First-principles data

Task: estimate the DFT-PBEsol result for a SrH2PbO2Br2(010) slab (#8) (10.1 Å slab).
Answer: γ_surf 0.45 J m⁻²